## beryllium zinc mercury sulfide (Be2ZnHgS4) in No. 6
PBEsol results
average high-frequency dielectric constant: 6.616
n∞ (orientational average): 2.572